Calculated properties

We ran HSE06 on hexagonal Gd2O3 (P-3m1) (+1% biaxial strain in the (0001) plane) and found that its maximum local spin moment is 6.845 μB.

We ran r2SCAN on Sr4RuCrO8 (Cmmm, #65) and found that its maximum local spin moment is 2.650 μB.

We ran PBE+U on Fe4Sn2O9F2 (C2/m, #12) and found that its maximum local spin moment is 4.250 μB.

We ran PBE+U on CuFeHf2O6 (R3, #146) and found that its maximum local spin moment is 4.167 μB.

When Ti6Mn6B (Fd-3m) is calculated with PBE, the maximum local spin moment is 1.300 μB.

We ran r2SCAN on Ca2Mn2Bi6O13 (Pm, #6) and found that its maximum local spin moment is 4.560 μB.

When cubic SrVO3 (Pm-3m, #221) (spins ferromagnetic) is calculated with r2SCAN (remark: doubtful), the maximum local spin moment is 1.021 μB.

When Li2FeV3O8 (Cmc21, #36) is calculated with r2SCAN, the maximum local spin moment is 4.090 μB.

When ordered CoW0.5Mo0.5O4 (P2, #3) is calculated with PBEsol+U, the maximum local spin moment is 2.698 μB.

We ran HSE06 on SrEuTi2O6 (I-42m) and found that its maximum local spin moment is 6.680 μB.

When LaCoP4 (Pbam, #55) is calculated with PBE, the maximum local spin moment is 0.000 μB.

When Fe4O3F5 (Amm2, #38) (-2.25% uniaxial strain along [010]) is calculated with r2SCAN, the maximum local spin moment is 4.054 μB.

We ran vdW-DF-cx on LiCr3O8 (Pnnm) (remark: not the ground state) and found that its maximum local spin moment is 2.555 μB.

We ran PBEsol on Fe4N (Pm-3m) (remark: doubtful) and found that its maximum local spin moment is 2.971 μB. Experiment gives it an ordered moment of 3 μB (perovskite type, for Fe, Fe(e) site).

We ran PBEsol on CdMnS2 (Cm, #8) (-2.4% uniaxial strain along [010]) and found that its maximum local spin moment is 4.078 μB, its E(ε) − E(0) is 2.015 meV/atom and its applied uniaxial stress (σ > 0 for tension) is -1.174 GPa.

We ran PBE on Li4MnCo3O8 (R-3m, #166) (-1% biaxial strain in the (0001) plane) and found that its maximum local spin moment is 1.956 μB, its E(ε) − E(0) is 2.027 meV/atom and its mean in-plane stress (negative in compression) is -3.936 GPa.

When MnNiF4 (Cmmm, #65) (-2.4% uniaxial strain along [100]) is calculated with PBE+U, the maximum local spin moment is 4.684 μB.

We ran PBE+U on NaMn2BiO4 (P4/nmm, #129) and found that its maximum local spin moment is 4.530 μB.

We ran PBE+U on Na2V2CrO7 (P-421m, #113) and found that its maximum local spin moment is 3.610 μB.

When Y2CoNi2P5 (Ibam, #72) is calculated with PBE, the maximum local spin moment is 0.000 μB.

When Rb2KFe3O6 (P-1, #2) is calculated with PBE+U, the maximum local spin moment is 4.210 μB.

When MgMnSSe (Pmm2, #25) (on the lattice of MgZnSSe) is calculated with PW91+U, the maximum local spin moment is 4.564 μB.

We ran PBE on BaNi5As3 (Cmcm, #63) and found that its maximum local spin moment is 0.000 μB.

We ran r2SCAN on VSO3F (P21/c, #14) and found that its maximum local spin moment is 1.880 μB.

We ran r2SCAN on Li2Tl3VF9 (Pmc21) and found that its maximum local spin moment is 0.970 μB.

We ran vdW-DF2 on Sr2CoWS6 (Fm-3m, #225) and found that its maximum local spin moment is 1.359 μB.

We ran r2SCAN on Rb3MnNiO4 (Cmcm) and found that its maximum local spin moment is 3.590 μB.

We ran BLYP on CoZnTe2 (P-4m2, #115) and found that its maximum local spin moment is 1.794 μB.

When BiCoO3 (Pnma) is calculated with r2SCAN, the maximum local spin moment is 2.880 μB. When BiCoO3 (tetragonal perovskite, P4mm) is measured, the ordered moment is 3.24 μB (for Co, 5 K, neutron powder diffraction).

When Gd2RuMnO6 (Fm-3m) (on the lattice of La2RuMnO6) is calculated with PBE+U, the maximum local spin moment is 6.854 μB.

When Tl2MnAlO4 (Imma, #74) is calculated with r2SCAN, the maximum local spin moment is 4.460 μB.

We ran HSE06 on LiDySe2 (R-3m) and found that its maximum local spin moment is 4.883 μB.